r2SCAN+rVV10 run on SnTlIF2 (P2_1/m) finished: 5p-projected electron count per Sn site in the occupied bands = 1.0, centre of gravity of the occupied Sn 5p states with respect to the top of the valence band = -3.85 eV, 5p-projected electron count per I site in the occupied bands = 5.3, centre of gravity of the occupied I 5p states with respect to the top of the valence band = -1.43 eV, 2p-projected electron count per F site in the occupied bands = 5.6, centre of gravity of the occupied F 2p states with respect to the top of the valence band = -4.90 eV